First-principles data

the lithium lanthanum iodide LiLaI2 (R-3m, No. 166) was studied in r²SCAN+rVV10, where its maximum plasma frequency over all directions equals 2.93 eV and its middle plasma frequency divided by the lowest equals 4.3.
Within r²SCAN+rVV10, Cu4TeS3 (R-3m) is found to have a maximum plasma frequency over all directions of 4.64 eV and a plasma frequency anisotropy (ωp,max − ωp,min) of 3.39 eV.
Within r²SCAN+rVV10, the barium molybdenum telluride BaMo3Te3 (P6_3/m, No. 176) is found to have a maximum plasma frequency over all directions of 3.97 eV and a plasma frequency anisotropy (ωp,max − ωp,min) of 3.17 eV.
1T-TaS2 (P-3m1) was studied in r²SCAN+rVV10, where its maximum plasma frequency over all directions equals 5.65 eV and its plasma frequency anisotropy (ωp,max − ωp,min) equals 3.82 eV.
Within r²SCAN+rVV10, Ti6C3O4 (R-3m, No. 166) is found to have a maximum plasma frequency over all directions of 4.58 eV and a plasma frequency anisotropy (ωp,max − ωp,min) of 4.12 eV.
Within r²SCAN+rVV10, CaInN (P4/nmm) is found to have a maximum plasma frequency over all directions of 5.81 eV and a plasma frequency anisotropy (ωp,max − ωp,min) of 4.43 eV.
YRh3Ga2 intermetallic (Imma, No. 74) was studied in r²SCAN+rVV10, where its maximum plasma frequency over all directions equals 6.98 eV and its plasma frequency anisotropy (ωp,max − ωp,min) equals 4.37 eV.
Within r²SCAN+rVV10, Hf3Ni3Ga (Cmcm) is found to have a maximum plasma frequency over all directions of 4.84 eV and a maximum-to-minimum plasma frequency ratio of 1.93.
LaAuBi2 intermetallic (P4/nmm, No. 129) was studied in r²SCAN+rVV10, where its maximum plasma frequency over all directions equals 5.09 eV and its middle plasma frequency divided by the lowest equals 1.9.
Within r²SCAN+rVV10, the barium gallium silicide BaGaSi (P-6m2, No. 187) is found to have a maximum plasma frequency over all directions of 4.01 eV and a plasma frequency anisotropy (ωp,max − ωp,min) of 1.78 eV.
K4SbTe7 (P-4m2, No. 115) was studied in r²SCAN+rVV10, where its maximum plasma frequency over all directions equals 8.11 eV, its root-mean-square band velocity at EF equals 13.48 10⁵ m/s, its ρλ product equals 16.4 10⁻¹⁶ Ω m², its product of bulk resistivity and mean free path along the most favourable axis equals 11.0 10⁻¹⁶ Ω m² and its current spin polarisation (positive for majority spin) equals 2 %.
the niobium carbide Nb6C7 (P-3m1, No. 164) was studied in r²SCAN+rVV10, where its maximum plasma frequency over all directions equals 3.90 eV and its plasma frequency anisotropy (ωp,max − ωp,min) equals 1.48 eV.
the calcium zinc bromide Ca2Zn2Br (P6_3/mmc, No. 194) was studied in r²SCAN+rVV10, where its maximum plasma frequency over all directions equals 4.57 eV and its plasma frequency anisotropy (ωp,max − ωp,min) equals 4.04 eV.
Mo2BC (Cmcm) was studied in r²SCAN+rVV10, where its maximum plasma frequency over all directions equals 5.58 eV and its plasma frequency anisotropy (ωp,max − ωp,min) equals 2.43 eV.
Nb3Te4 (P63/m) was studied in r²SCAN+rVV10, where its maximum plasma frequency over all directions equals 2.70 eV and its maximum-to-minimum plasma frequency ratio equals 5.37.
YZn6Ga2 intermetallic (P4/mmm, No. 123) was studied in r²SCAN+rVV10, where its maximum plasma frequency over all directions equals 5.94 eV and its plasma frequency anisotropy (ωp,max − ωp,min) equals 0.14 eV.